Calculated properties

Crystal & Space group & Case & Functional & Remark & Isotropic ¹⁷⁷Hf hyperfine coupling a [MHz] & Axial ¹⁷⁷Hf hyperfine coupling b (A∥ = a + 2b) [MHz] \\
\hline
monoclinic HfO2 & P21/c & N on O's site next to Ti on Hf's site, charge 0, spin 1/2, on the O site with 3 Hf at a mean 2.08 Å, about C1 symmetry, nucleus: Hf with 6 O at 2.02 to 2.27 Å and 1 N at 2.22 Å, 2.22 Å from the atom with the most spin & PBEsol on HSE06 geometries & hardly checked against measurements for such a metal; this charge is never the stable one; the isotropic part lacks core polarization & -13.5 & -0.34 \\